crystal, space group, system, method, remark, ΔH_f [eV per atom], measured
Ti2Si3C5, R3m, -, MACE-MPA-0 (machine-learned potential), -, -0.17, -
Ga3PAs2, P3m1, "P3m1 ordering, 17% unlike pairs", PET-MAD-S 1.6+D3(BJ) (machine-learned potential), -, -0.45, -
Pb2TiSnO6, Amm2, -, r²SCAN, doubtful: it includes the strain energy of another functional's geometry, -2.13, -
PbGeCO, P3m1, -, rev-vdW-DF2, -, -0.10, -
NbZrTi2O8, P-4m2, -, optB88-vdW, doubtful: it includes the strain energy of another functional's geometry, -3.35, -
RbAu3Se2, P-3m1, -, PBEsol, -, -0.36, -
InGa2AlP4, Cm, -, PET-MAD-S 1.6 (machine-learned potential), -, -0.51, -
Sr2NbTiO6, P4/mmm, -, PBEsol, -, -3.15, -
Na3SI, Pm-3m, started as R32, PET-OMat-S (machine-learned potential), -, -1.16, -
MgCo6P4, P-6m2, -, PBEsol, -, -0.74, -
Cd4SeTe3, P3m1, -, SevenNet-l3i5 (machine-learned potential), -, -0.50, -
Cu2NBr, C2, -, LDA, -, 0.24, -
Li2NbPO6, R3, -, MACE-MPA-0 (machine-learned potential), -, -2.35, -
GeSi11, P3m1, -, MACE-MPA-0 (machine-learned potential), -, 0.00, -
Si7C4Ge3, Imm2, -, MACE-MPA-0 (machine-learned potential), -, 0.19, -
TaNbS8, P422, -, PBEsol, doubtful: it includes the strain energy of another functional's geometry, -0.68, -
Zr2SnGeO8, Cmm2, -, LDA, doubtful: it includes the strain energy of another functional's geometry, -2.89, -
B3P2Sb, Imm2, -, MACE-MPA-0 (machine-learned potential), -, -0.03, -
Cu4InBi, P-6m2, -, TPSS, doubtful: it includes the strain energy of another functional's geometry, 0.25, -
PbSe, Cmcm, -, PW91, doubtful: it includes the strain energy of another functional's geometry, -0.52, "PbSe (Fm-3m): formation enthalpy = -100.3 kJ/mol (single crystal, from cell data at 490-600 K, recalculated to 298.15 K, electrochemical cell)"
PbSnMgS3, I4mm, -, PET-OMAD-S (machine-learned potential), -, -0.78, -
SnPtSe4, P-3m1, -, optB88-vdW, -, -0.32, -
CrMnTe2, P-3m1, -, SevenNet-l3i5 (machine-learned potential), -, -0.09, -
TiSnTe4, P3m1, -, rVV10, -, -0.32, -
AlGa3O6, R3, -, SevenNet-l3i5 (machine-learned potential), -, -2.11, -
Ge2Al2S5, P-3m1, -, PBE, doubtful: it includes the strain energy of another functional's geometry, -0.62, -
TaNbRu6, P4/mmm, -, PBE, doubtful: it includes the strain energy of another functional's geometry, -0.16, -
ReSTe, R3m, -, LDA, -, -0.17, -
HfWN2, P-3m1, -, PBEsol, -, -0.94, -
Ca2PbSn5, Pmmm, -, r²SCAN, doubtful: it includes the strain energy of another functional's geometry, -0.35, -
Cd3Zn2S3Se2, Cm, -, PET-OMAD-S (machine-learned potential), -, -0.66, -
ZrHfN2, P4/mmm, -, PET-MAD-S 1.6 (machine-learned potential), -, -1.94, -